Task: estimate the r2SCAN+D3(BJ)-ATM result for K2S3 (No. 36) (-3% biaxial strain in the (001) plane) (remark: without LO-TO splitting).
Answer: maximum zone-center phonon frequency (no LO-TO splitting) 469 cm-1